Simulation summary

crystal, space group, case, method, remark, electronic DOS in a window of about ±0.2 eV centered on the Fermi energy [states/eV per atom]
Mg3Ga, P-6m2, "(11-20) surface, 7.9 Å film", OFR2, doubtful, 0.379